Computed values

Formula, System, Theory, Remark, "Energy of the transition state less that on the clean surface, both relative to the gas [eV]"
breakup of surface-bound CH2C(C)CHC into adsorbed CH2CCHC and a C adatom on the (0001) face of ruthenium already carrying 9.8 oxygen atoms per square nanometer, slab cell with a surface area of 1.02 nm², RPBE//rev-vdW-DF2, "the barrier may be too high, as the path starts above the reactants' lowest state", 2.79
N2H4* → 2 NH2* on (CH3)3CN-precovered Mo(110) (1.7 (CH3)3CN/nm²), slab cell with a surface area of 1.75 nm², rev-vdW-DF2, this method missed its lab check on clean surfaces' barriers; the clean surface's cell may differ in width, 0.04